Task: estimate the PBEsol result for tetragonal RuCoGeSi (P4mm) ((110) biaxial strain, ε = -1%).
Answer: volume 12.6 Å³ per atom

Q: What does PBEsol give for tetragonal CsLiCu2Br6 (cesium lithium copper bromide) (I-4m2) (at 1.5 GPa)?
A: The volume is 25.4 Å³ per atom.

Q: What does MACE-MPA-0 (machine-learned potential) give for tetragonal Al5PAs4 (I-4)?
A: The volume is 22.8 Å³ per atom.

Q: What does MACE-MPA-0 (machine-learned potential) give for ScTiPt2 (Amm2)?
A: The volume is 17.2 Å³ per atom.

Task: estimate the r2SCAN result for TaNbN2 (C2/m) (at 3 GPa).
Answer: volume 10.7 Å³ per atom

Q: What does PBEsol give for orthorhombic Nb4Ta4SiCN4 (C222)?
A: The volume is 12.8 Å³ per atom.

Task: estimate the LAK result for trigonal Ga6N2As3Sb (P3m1).
Answer: volume 20.7 Å³ per atom

Q: What does LDA give for trigonal Si3H (P-3m1) ((0001) biaxial strain, ε = +1%)?
A: The volume is 17.4 Å³ per atom.

Task: estimate the LDA result for hexagonal B2NP (P-6m2) (at 4 GPa).
Answer: volume 11.4 Å³ per atom

Q: What does MACE-MPA-0 (machine-learned potential) give for monoclinic Co4TiZrSi4 (cobalt titanium zirconium silicide) (C2/m)?
A: The volume is 13.3 Å³ per atom.

Task: estimate the SevenNet-0 (machine-learned potential) result for monoclinic IrNiCu2 intermetallic (Cm).
Answer: volume 12.4 Å³ per atom

Task: estimate the PBEsol result for hexagonal NbTaCN (P-6m2) ((0001) biaxial strain, ε = -1%).
Answer: volume 10.8 Å³ per atom

Task: estimate the PET-OMat-S (machine-learned potential) result for orthorhombic Be4CdSSe4 (Imm2).
Answer: volume 18.9 Å³ per atom

Task: estimate the MACE-MPA-0 (machine-learned potential) result for orthorhombic Pt3Pd5 intermetallic (Cmm2) ((001) biaxial strain, ε = +2%).
Answer: volume 15.8 Å³ per atom

Task: estimate the PET-MAD-S 1.6 (machine-learned potential) result for trigonal Sn2GeSeTe2 (P3m1) ((0001) biaxial strain, ε = -0.5%).
Answer: volume 29.9 Å³ per atom

Task: estimate the Tersoff (force field) result for hexagonal SiGe (P-6m2) (at 2 GPa).
Answer: volume 20.8 Å³ per atom